[HSE06 with spin-orbit coupling where it matters, over all directions] Be2GeSiN4 (Pc, no. 7): mean electron effective mass = 0.53 m_e
[r²SCAN, over all directions] Bi2Mg2Te5 (P-3m1, no. 164): mean electron effective mass = 0.25 m_e